Simulation summary

At the SevenNet-0 (machine-learned potential) level, CrFe (space group Pm-3m) (1/1 SL) shows a volume of 11.4 Å³/atom.
At the PET-MAD-S 1.6 (machine-learned potential) level, Li<sub>2</sub>TaNbN<sub>2</sub>Cl<sub>2</sub> (space group P3m1) (2/2 SL) shows a volume of 13.2 Å³/atom.